At the HSE06 on r²SCAN geometries level, an In atom (neighbours O at 2.07, 2.07, 2.15, 2.16 and 2.29 Å; nearest metal Ga at 2.91 Å; 2.43 Å from the defect) at an O vacancy (charge +1; the missing O was bonded to 3 In; nearest metals In at 2.1 Å, In at 2.3 Å, In at 2.4 Å, Ga at 3.6 Å and Zn at 3.7 Å) in amorphous InGaZnO4 of low density (5.53 g/cm³) (remark: a learned potential made the glass; this form is never the stable one in HSE06) shows a s-like net spin within the atom's PAW radius of 0.004 electrons, a p-orbital spin population in the atom's PAW sphere of 0.002 electrons and a d component of the site-projected spin magnetisation (PAW sphere) of 0.002 electrons.